First-principles data

InAu2Sb [R-3m] by PBEsol (remark: without LO-TO splitting) -> highest optical phonon frequency at Γ 125 cm⁻¹
tetragonal FePt4Ni3 [I4/mmm, #139] by EAM (force field) (remark: without LO-TO splitting) -> highest optical phonon frequency at Γ 243 cm⁻¹
monoclinic Pd8Al2Sb [C2/m, #12] by PET-MAD-S 1.6 (machine-learned potential) (remark: without LO-TO splitting) -> highest optical phonon frequency at Γ 327 cm⁻¹
Ta3Ru4Al [R-3m] by MACE-MPA-0 (machine-learned potential) (remark: without LO-TO splitting) -> highest optical phonon frequency at Γ 289 cm⁻¹
monoclinic TaW2Mo8 [C2/m, #12] by EAM (force field) (remark: without LO-TO splitting) -> highest optical phonon frequency at Γ 261 cm⁻¹
tetragonal TiCoNiZn [I-4m2, #119] by PET-OMat-S (machine-learned potential) (remark: without LO-TO splitting) -> highest optical phonon frequency at Γ 274 cm⁻¹
monoclinic SnGe4Si [Cm, #8] by MACE-MPA-0 (machine-learned potential) (remark: without LO-TO splitting) -> highest optical phonon frequency at Γ 327 cm⁻¹
monoclinic NbWS3Se [P2_1/m, #11] by rVV10 (remark: without LO-TO splitting) -> highest optical phonon frequency at Γ 379 cm⁻¹
orthorhombic SnGeTe3 [Ima2, #46] by LDA (remark: without LO-TO splitting) -> highest optical phonon frequency at Γ 165 cm⁻¹
rhombohedral Co7Pt6 [R-3m, #166] by PBEsol (remark: without LO-TO splitting) -> highest optical phonon frequency at Γ 348 cm⁻¹
orthorhombic MgSc6Cu5 [Cmmm, #65] by PBEsol (remark: without LO-TO splitting) -> highest optical phonon frequency at Γ 310 cm⁻¹
rhombohedral Li4CaSb2 [R-3m, #166] by PET-MAD-S 1.6 (machine-learned potential) (remark: without LO-TO splitting) -> highest optical phonon frequency at Γ 397 cm⁻¹
tetragonal RbIn4I5 [I4/m, #87] by PBEsol (remark: without LO-TO splitting) -> highest optical phonon frequency at Γ 112 cm⁻¹
orthorhombic ordered InP0.5As0.5 [Pca2_1, #29] by PBEsol (remark: without LO-TO splitting) -> highest optical phonon frequency at Γ 320 cm⁻¹
hexagonal Ca2CuAl3 [P6_3/mmc, #194] by PBEsol (remark: without LO-TO splitting) -> highest optical phonon frequency at Γ 344 cm⁻¹
orthorhombic BaAg2SiSe2Te2 [Fmm2, #42] by MACE-MPA-0 (machine-learned potential) (remark: without LO-TO splitting) -> highest optical phonon frequency at Γ 367 cm⁻¹
Pt2Au3Ag2 [C2/m] by PBEsol (remark: without LO-TO splitting) -> highest optical phonon frequency at Γ 173 cm⁻¹
monoclinic Ni3In4 [C2/m, #12] by MACE-MPA-0 (machine-learned potential) (remark: without LO-TO splitting) -> highest optical phonon frequency at Γ 204 cm⁻¹
orthorhombic ScCoH3 [Cmcm, #63] by PBEsol (remark: without LO-TO splitting) -> highest optical phonon frequency at Γ 1743 cm⁻¹
tetragonal LaRu2SiAs [I4mm, #107] by PBEsol (remark: without LO-TO splitting) -> highest optical phonon frequency at Γ 378 cm⁻¹
monoclinic PdAu3In2 [C2/m, #12] by PET-MAD-S 1.6 (machine-learned potential) (remark: without LO-TO splitting) -> highest optical phonon frequency at Γ 166 cm⁻¹
Ag2GeS3 [P21/c] by MACE-MPA-0 (machine-learned potential) (remark: without LO-TO splitting) -> highest optical phonon frequency at Γ 395 cm⁻¹
CsRbY2Se4 [P-6m2] by SevenNet-0 (machine-learned potential) (remark: without LO-TO splitting) -> highest optical phonon frequency at Γ 196 cm⁻¹
Hf2NiSi2 [P4/mbm] by PET-OMat-S (machine-learned potential) (remark: without LO-TO splitting) -> highest optical phonon frequency at Γ 452 cm⁻¹
Ta2NiSi2 [C2/m] by MACE-MPA-0 (machine-learned potential) (remark: without LO-TO splitting) -> highest optical phonon frequency at Γ 471 cm⁻¹
tetragonal SrRh2Sn2 [I4/mmm, #139] by PET-OMat-S (machine-learned potential) (remark: without LO-TO splitting) -> highest optical phonon frequency at Γ 212 cm⁻¹
tetragonal ScRu4Sn3 [I4/mmm, #139] by PBEsol (remark: without LO-TO splitting) -> highest optical phonon frequency at Γ 281 cm⁻¹
Sc4AsTe4 [C2/m] by PET-OMat-S (machine-learned potential) (remark: without LO-TO splitting) -> highest optical phonon frequency at Γ 240 cm⁻¹
TaPd2Cu [I4/mmm] by EAM (force field) (remark: doubtful: it relaxed to a cell whose proportions differ from the given one's by over 8%; without LO-TO splitting) -> highest optical phonon frequency at Γ 213 cm⁻¹
Ca3Mg2In2 [Immm] by PBEsol (remark: without LO-TO splitting) -> highest optical phonon frequency at Γ 272 cm⁻¹
tetragonal LaPdNiGe2 [P4/nmm, #129] by SevenNet-l3i5 (machine-learned potential) (remark: without LO-TO splitting) -> highest optical phonon frequency at Γ 237 cm⁻¹
hexagonal Sc4SnBiN2 [P-6m2, #187] by PBEsol (remark: without LO-TO splitting) -> highest optical phonon frequency at Γ 480 cm⁻¹